Computed values

1. 3R-CuInO2: DFT-PBEsol cell parameter a 3.297 Å, lattice parameter c 17.27 Å, density ρ 6.447 g/cm^3, mean NN distance 1.911 Å; vs observed: a = 3.292, c = 17.388 Å (delafossite)